Calculations on the aqueous Hf(OH)F₂-OHf(OH)₃ + HF reaction (Hf–O cleavage, HfO₂ cluster model) (plus 3 explicit H2O, etchant conc. 1 M, route beginning with attachment of the incoming group to the metal) with PBE0-D3(BJ)/SMD//B3LYP-D4 (remark: this method missed its lab check; includes the metal's uptake of water; the metal may hold too few waters; forms with a further bridge, which can be much lower, were left out) yield a Gibbs free energy of the reactant complex relative to the separated reactants at 25 °C of -80.4 kJ mol⁻¹, a relative Gibbs energy of TS1 (Hf-F bond forming and H transfer, 25 °C, separated reactants taken as zero) of -60.1 kJ mol⁻¹, a Gibbs energy with respect to the infinitely separated reactants of the intermediate with the bond intact and a new group other than water coordinated to the metal at 25 °C of -139.0 kJ mol⁻¹, a Gibbs energy of the Hf–O cleavage transition state (TS2) at 25 °C measured from the reactants at infinite separation of -81.3 kJ mol⁻¹ and a Gibbs free energy of the product complex relative to the separated reactants at 25 °C of -103.0 kJ mol⁻¹.

With LC-ωPBE-D3(BJ)/SMD//B3LYP-D4, we obtain for the aqueous cleavage of the Si-Si bond of SiH2-SiH2 in the ring SiH2(SiH2)5 (a cluster model of amorphous silicon) by HF2⁻ (3 further explicit waters, etchant at 1 mol/L, associative path) (remark: this method missed its lab check) a Gibbs free energy of the reactant complex relative to the separated reactants at 25 °C of 28.2 kJ mol⁻¹, a ΔG_TS1 vs. isolated reactants (Si–F bond making plus 2 H transfers, T = 25 °C) of 76.3 kJ mol⁻¹, a Gibbs free energy of the first intermediate (adduct) relative to the separated reactants at 25 °C of 69.0 kJ mol⁻¹, a G(INT2) − G(separated reactants) at 25 °C (bond broken, new group on the center) of 112.9 kJ mol⁻¹, a Gibbs free energy of TS3 (2 H transfers) relative to the separated reactants at 25 °C of 118.9 kJ mol⁻¹ and a Gibbs free energy of the product complex relative to the separated reactants at 25 °C of -39.6 kJ mol⁻¹.

With LC-ωPBE-D3(BJ)/SMD//B3LYP-D4, we obtain for acid hydrolysis of the In–O bond in the In₂O₃ cluster model In(OH)F(H₂O)-OIn(OH)₂(H₂O) by aqueous H₃O⁺ (with 3 extra water molecules treated explicitly, 1 mol L⁻¹ etchant, via hydrolysis) (remark: this method missed its lab check; includes the metal's uptake of water; the metal may hold too few waters; forms with a further bridge, which can be much lower, were left out) a Gibbs free energy of the reactant complex relative to the separated reactants at 25 °C of -86.2 kJ mol⁻¹, a G(TS) − ΣG(isolated reactants) for In–O bond cleavage at 25 °C of -47.5 kJ mol⁻¹ and a Gibbs free energy of the product complex relative to the separated reactants at 25 °C of -66.9 kJ mol⁻¹.

With ωB97M-V/SMD//B3LYP-D4, we obtain for hydrolytic cleavage of the Ge–O bond in a Ge(OH)₃-OSiH₃ cluster representing the oxide of SiGe in water (microsolvated by 2 additional waters, in pure water, associative channel) (remark: this method missed its lab check) a Gibbs free energy of the reactant complex relative to the separated reactants at 25 °C of 18.1 kJ mol⁻¹, a Gibbs free energy of the first intermediate (adduct) relative to the separated reactants at 25 °C of 28.3 kJ mol⁻¹, a Gibbs free energy of the second intermediate (adduct) relative to the separated reactants at 25 °C of 61.4 kJ mol⁻¹, a Gibbs free energy of TS3 (2 H transfers) relative to the separated reactants at 25 °C of 62.4 kJ mol⁻¹, a relative Gibbs energy of intermediate 3 (adduct, 25 °C, separated reactants = 0) of 44.2 kJ mol⁻¹ and a Gibbs free energy of the product complex relative to the separated reactants at 25 °C of 25.3 kJ mol⁻¹.

Calculations on the aqueous cleavage of the Si-C bond of Si(OH)3-CH3 (a cluster model of a low-k organosilicate) by HF (no further explicit waters, etchant at 1 mol/L, associative path) with LC-ωPBE-D3(BJ)/SMD//B3LYP-D4 (remark: this method missed its lab check) yield a Gibbs free energy of the reactant complex relative to the separated reactants at 25 °C of 3.4 kJ mol⁻¹, a relative Gibbs energy of TS1 (Si-F bond forming and H transfer, 25 °C, separated reactants taken as zero) of 100.2 kJ mol⁻¹, a free energy of the adduct intermediate relative to the isolated reactants at 25 °C of 59.0 kJ mol⁻¹, a Gibbs free energy of TS2 (Si–C bond cleavage with H transfer) relative to the separated reactants at 25 °C of 159.8 kJ mol⁻¹ and a Gibbs free energy of the product complex relative to the separated reactants at 25 °C of -105.8 kJ mol⁻¹.

With LC-ωPBE-D3(BJ)/SMD//B3LYP-D4, we obtain for the aqueous Ge(SiH₃)₃-OH + F⁻ reaction (Ge–O cleavage, SiGe cluster model) (3 additional explicit H₂O, etchant at 1 mol L⁻¹, associative reaction path) (remark: this method missed its lab check) a Gibbs free energy of the reactant complex relative to the separated reactants at 25 °C of 28.8 kJ mol⁻¹, a Gibbs free energy of the first intermediate (adduct) relative to the separated reactants at 25 °C of 39.7 kJ mol⁻¹, a Gibbs free energy of the second intermediate (adduct) relative to the separated reactants at 25 °C of 79.0 kJ mol⁻¹ and a Gibbs free energy of the product complex relative to the separated reactants at 25 °C of 88.1 kJ mol⁻¹.